DFT results

Experiment gives Sb2S3 (Pnma) a formation enthalpy of -36 kcal/mol (298 K). Calculations on stibnite Sb$_{2}$S$_{3}$ with r²SCAN+rVV10 yield a formation energy per atom of -0.32 eV/atom.

Calculations on the (111) surface of CaCuO2 (space group Cmmm) (ending in O over O and CaCu, from the bulk band edges) with r²SCAN yield an E$_{vac}$ − E$_{VBM}$ of 5.32 eV.

With r²SCAN with HSE06 band edges, we obtain for a missing oxygen atom in Ba1 Hf1 O9 Si3 (space group #188) (6k position, fractional coordinates 0.42, 0.28, 0.25, growth optimized for forming this defect) a formation energy for E$_{F}$ in the middle of the band gap of 1.21 eV.

Calculations on the complex formed by hydrogen at an interstitial site and a strontium dopant on a zirconium site in monoclinic ZrO$_{2}$ with r²SCAN (remark: the host may rearrange around Sr_Zr–H_i(+1)) yield a metastable trap level E$_{t}$ − E$_{v}$ (0/+1) of 0.41 eV.

With r²SCAN, we obtain for the (101) surface of La2BiCuS5 (space group Pnma) (ending in half a plane of S over S, from the bulk band edges) an E$_{vac}$ − E$_{VBM}$ of 5.80 eV.

Calculations on Li on Sn's site in Bi3InSn2Se8 (space group C2/m) with HSE06 yield a trap level E$_{t}$ − E$_{v}$ (-1/+1) of 0.25 eV and a trap depth E$_{c}$ − E$_{t}$ (-1/+1) of 0.40 eV.

With r²SCAN, we obtain for a dilute Si solute in B1 HfN (remark: it replaces N; with a chemical potential of -3.23 eV for the replaced atom) an impurity solution energy relative to its pure element of 2.62 eV.

Calculations on a sulfur self-interstitial in Ge1 Pd1 S3 (space group #12) with HSE06 (remark: further charges may be stable) yield a trap level E$_{t}$ − E$_{v}$ (0/+2) of 0.16 eV and a trap depth E$_{c}$ − E$_{t}$ (0/+2) of 2.06 eV.

Calculations on the (100) surface plane of In3 Rb1 S5 (space group #10) (top layer half a layer of S, then S and InS) with r²SCAN+rVV10 yield an offset of occupied surface levels above the VB edge of 0.42 eV and an average surface stress (f$_{xx}$ + f$_{yy}$)/2 (positive in tension) of 0.5 N/m.

Calculations on the (10-10) surface of Zr2NiP2 (space group P63/mmc) (ending in P (out of Zr2P) over 2 Zr (out of Zr2P) and Ni2P2) with r²SCAN yield a surface relaxation Δz of the outer P atoms (relative to the slab center, outward positive) of -0.11 Å.

Calculations on a nitrogen dopant on an oxygen site in K1 Mg1 O9 P3 (space group #188) (6k position, fractional coordinates 0.43, 0.28, 0.25) with r²SCAN with HSE06 band edges (remark: further charges may be stable) yield a PL FWHM (300 K, electron capture, initial charge 0) of 0.82 eV.

With r²SCAN with HSE06 band edges, we obtain for a missing hafnium atom in ordered Hf$_{0.75}$Zr$_{0.25}$O$_{2}$ (space group #2) (Wyckoff position 2i (0.22, 0.21, 0.48), at the chemical potential limit that most favours the defect) (remark: further charges may be stable) a formation energy for E$_{F}$ in the middle of the band gap of 2.86 eV.

Calculations on a neutral missing tellurium atom in Ag1 In1 Te4 Zn2 (space group #121) (Te-rich) with r²SCAN+rVV10 yield a formation enthalpy of 2.36 eV.

With r²SCAN, we obtain for the (01$\bar{1}$2) surface plane of 12R-K$_{2}$LiAlF$_{6}$ (top layer K, then F) a surface energy per unit area of 0.40 J/m².

With r²SCAN+rVV10, we obtain for the (001) surface of PdSeO3 (space group P21/m) (ending in Se over 2 O) a surface relaxation Δz of the outer Se atoms (relative to the slab center, outward positive) of 0.00 Å.

With r²SCAN+rVV10 with HSE06 band edges, we obtain for zinc at an interstitial site in zinc-blende InP (space group #216) (remark: further charges may be stable) an unpaired electron number in the q = +2 state of 0.00 and an unpaired electron number in the q = +1 state of 1.

Calculations on the (100) surface plane of Ba3 Bi3 Sc1 (space group #14) (top layer BaBi, then Ba, from the bulk band edges) with HSE06 yield an electron affinity χ of 2.34 eV.

Calculations on Br2 Pt1 (space group #14) with r²SCAN+rVV10 yield an E$_{exf}$ of 22.2 meV/Å², a per-atom exfoliation energy of 101 meV per atom and an ionisation energy of the monolayer of 6.19 eV.

With r²SCAN+rVV10, we obtain for Se4 Sn1 Te1 (space group #10) a cell volume per atom of 27.3 Å³/atom.

Calculations on a zirconium dopant on a scandium site in Sc3 Se6 Y1 (space group #11) (Wyck. 2e, frac. coords [0.71, 0.25, 0.98]) with DD-RSH-CAM yield a trap level E$_{t}$ − E$_{v}$ (0/+1) of 1.29 eV and a trap depth E$_{c}$ − E$_{t}$ (0/+1) of 0.03 eV.

Calculations on the (013) surface plane of Ba1 Co1 Nd2 O5 (space group #71) (top layer CoO, then O, from the bulk band edges) with r²SCAN+U (remark: 4f levels left out) yield an E$_{vac}$ − E$_{VBM}$ of 4.33 eV.

With DD-RSH-CAM, we obtain for a calcium self-interstitial in double perovskite Ca$_{3}$WO$_{6}$ (remark: further charges may be stable) a trap level E$_{t}$ − E$_{v}$ (+1/+2) of 4.67 eV and a trap depth E$_{c}$ − E$_{t}$ (+1/+2) of 1.50 eV.

Calculations on a nitrogen dopant on an oxygen site in Co1 O3 Y1 (space group #62) (8d site (0.2, 0.55, 0.69), in equilibrium with the host's decomposition products) with r²SCAN with HSE06 band edges yield a formation energy for E$_{F}$ in the middle of the band gap of 3.94 eV.

With r²SCAN, we obtain for the (001) surface of Cu3POSe3 (space group Cm) (ending in half a plane of Cu over Se, from the bulk band edges) an electron affinity χ of 4.01 eV.

Calculations on a self-trapped electron in Mo1 N3 Sr1 (space group #1) with r²SCAN (remark: no self-trapped carrier was found) yield a trapping energy of 0.00 eV.

Calculations on a missing tin atom in Sn1 Te1 (space group #62) (under the most favorable growth conditions for the defect) with r²SCAN+rVV10 with HSE06 band edges yield an E$_{form}$ at the VBM (q = 0) of 1.00 eV, an E$_{form}$ at the VBM (q = -1) of 1.00 eV and an E$_{form}$ at the VBM (q = -2) of 1.01 eV.

With PBE0, we obtain for Si on Zn's site next to a vacancy of Zn in wurtzite ZnO (space group P63mc) an association energy (positive = bound) for Si$_{\mathrm{Zn}}^{+2}$ + v$_{\mathrm{Zn}}^{0}$ -> (Si$_{\mathrm{Zn}}$–v$_{\mathrm{Zn}}$)$^{+2}$ of 0.85 eV, an association energy (positive = bound) for Si$_{\mathrm{Zn}}^{+2}$ + v$_{\mathrm{Zn}}^{-1}$ -> (Si$_{\mathrm{Zn}}$–v$_{\mathrm{Zn}}$)$^{+1}$ of 1.57 eV and an association energy (positive = bound) for Si$_{\mathrm{Zn}}^{+2}$ + v$_{\mathrm{Zn}}^{-2}$ -> (Si$_{\mathrm{Zn}}$–v$_{\mathrm{Zn}}$)$^{0}$ of 2.14 eV.

With r²SCAN with HSE06 band edges, we obtain for La on Sr's site in Sr3WO6 (space group R-3) (remark: further charges may be stable) a ZPL for capture of a valence-band hole (initial charge state 0) of 3.75 eV, a lattice relaxation energy for hole capture by the 0 charge state of 0.96 eV, an avg. phonon energy (h⁺ capture at q = 0) of 77 meV, a lower-bound Huang-Rhys factor for capture of a hole by the defect with charge 0 of 12.4, a classical nonradiative hole-trapping barrier (defect charge 0 before capture) of 2.02 eV and an emission peak energy for radiative hole capture in charge state 0 of 2.79 eV.

With HSE06, we obtain for the (11$\bar{1}$) surface plane of Al2 Cu2 S3 Te1 (space group #5) (top layer CuAlTeS, then Cu, from the bulk band edges) an E$_{vac}$ − E$_{VBM}$ of 6.18 eV.

With HSE06 on a learned potential's paths, we obtain for calcium vacancy hopping in Ca1 O4 V2 (space group #14) (ion charge: 2, path: the easiest) a migration barrier E$_{m}$ of 0.85 eV.

Calculations on a sulfur self-interstitial in F1 Nd1 S1 (space group #129) with HSE06 (remark: further charges may be stable; 4f levels left out) yield a trap level E$_{t}$ − E$_{v}$ (0/+2) of 0.64 eV and a trap depth E$_{c}$ − E$_{t}$ (0/+2) of 1.52 eV.

Calculations on the (100) surface plane of Ba1 Mo3 O10 (space group #14) (top layer 2 O, then O, from the bulk band edges) with HSE06 yield an E$_{vac}$ − E$_{VBM}$ of 8.38 eV.